- reaction Ru(PhEt)(chd)* → Ru(chd)* + PhEt* on Ru(0001) precovered with 3.8 NH per nm², 1.59 nm² cell, PhEt: ethylbenzene, chd: 1,3-cyclohexadiene: harmonic transition-state theory on optB88-vdW//rev-vdW-DF2 (remark: the same calculation in rev-vdW-DF2 missed its lab check on clean surfaces' barriers; may be too fast, as any rise to the separated fragments isn't counted) log10 of the forward rate constant in s⁻¹ (200 °C) 1.5, log10 of the forward rate constant in s⁻¹ (300 °C) 3.4, log10 of the forward rate constant in s⁻¹ (400 °C) 4.8
- GaN(0001) covered with ¾ Cl per top-layer Ga, recoil ejection of Cl from the surface, Cl bonded to 2 Ga atoms of the slab and 0.24 Å lower than the highest atom, initial velocity along the outward normal, 1.05 nm² supercell, T = 0 K: r2SCAN mean length of its Cl-Ga bonds to the surface (before the kick) 2.48 Å, Bader charge of the kicked Cl (before the kick) -0.59 e, mean Bader charge of the Ga bonded to it (before the kick) 1.62 e
- Ir (Fm-3m), H-N pair (interstitial H and interstitial N), 108-site supercell, 3.27 Å apart, sharing 1 host neighbour, H beside 6 Ir, N beside 4 Ir: r2SCAN change in the relaxation volume on pairing 0.2 Å³, largest displacement of a host atom 0.24 Å, Bader charge of H -0.01 e, shortest H-Ir distance 1.84 Å, Bader charge of N -0.85 e, shortest N-Ir distance 1.91 Å
- oxygen interstitial (O_i) in a-In-Ga-Zn-O with In:Ga:Zn = 2:3:1: HSE06 (relaxed in HSE06) (remark: a learned potential made the glass; not checked against measurements; it may sooner change its charge at most sites; a lower hop is often missed) standard deviation over sites of the lowest single-hop barrier (charge 0, the O-O bond passes to another pair of O) 0.25 eV
- gaseous In(NH2)(NHtBu)2, name: amidobis(tert-butylamido)indium: ωB97M-V without VV10//ωB97X-D3(BJ) dipole moment 0.70 D
- surface-fluorinated rutile-type SnO₂(110) with an areal F density of 9.3 nm⁻², reaction Sn(Me2amd)2* + F* + H(Me2amd)(g) → Sn(Me2amd)3* + HF(g) (Me2amd = N,N'-dimethylacetamidinate) at a top Sn atom (originally bonded to 5 O and 1 F), 1.29 nm² slab cell: rev-vdW-DF2//r²SCAN+rVV10 (remark: not checked against measurements; a state may be metastable; crowded by its periodic images; sensitive to the slab's thickness) reaction energy of the ligand's uptake 1.39 eV
- amorphous In-Ga-Zn-O (In:Ga:Zn = 2:2:1), O atom (neighbours Zn at 1.96 Å (which has 4 O), Zn at 1.97 Å (4 O), In at 2.18 Å (6 O), In at 2.23 Å (5 O)), sample 5, generated by quenching, no defect introduced, smeared by 1 eV, energy axis anchored to the peak position measured for ZnO: LAK with a full core hole on r²SCAN geometries (remark: such values missed their lab check; a learned potential made the glass) onset of the O K-edge absorption (where the cross-section reaches 0.25 Mb) 532.02 eV, centroid of the O K-edge absorption (over 528 to 548 eV) 538.31 eV, peak energy of the O K-edge absorption (1st of 2 peaks) 533.8 eV, peak energy of the O K-edge absorption (2nd of 2 peaks) 536.1 eV
- InP (F4̄3m), lattice P atom given an initial recoil energy, coordination 4 In, 144-atom box, 0 K, recoil angle ≈3° to [100] and 52° to a PKA-to-neighbor bond vector, impact parameter b = 1.9 Å for In 4.5 Å ahead: r²SCAN molecular dynamics greatest kinetic energy of any other atom (after a recoil of 6.91 eV) 0.8 eV, greatest kinetic energy of any other atom (after a recoil of 8.29 eV) 1.0 eV, greatest kinetic energy of any other atom (after a recoil of 9.95 eV) 1.5 eV, greatest kinetic energy of any other atom (after a recoil of 10.9 eV) 0.7 eV, greatest kinetic energy of any other atom (after a recoil of 11.9 eV) 0.7 eV